Calculated properties

| crystal | symmetry | functional | result |
|---|---|---|---|
| Ni4Al3Ge | R-3m | r2SCAN meta-GGA | incompressibility 178 GPa |
| La2In | P63/mmc | DFT (PBEsol) | ρ 7.02 g/cm3; energy above the convex hull of competing phases 24 meV atom⁻¹; N(EF) 1.50 per eV per atom |